Computed values

1. bismuth scandium oxide Bi3ScO6 (R-3, #148): r2SCAN meta-GGA shear modulus of elasticity 44 GPa, tensile modulus 113 GPa
2. Tc-Fe-Al compound Tc2Fe3Al4 (P-3m1, #164), (10-13) slab: r2SCAN meta-GGA surface energy σ 1.97 J/m^2